compound; symmetry; method; result
orthorhombic Sr2NiIrIn4; Amm2; r²SCAN; "reflectance (450 nm) 46 %; reflectance (550 nm) 47 %; reflectance (633 nm) 53 %; reflectance (650 nm) 55 %"
Fe6Ni5Rh; Cmmm; r²SCAN; magnetic moment 1.8 μB per atom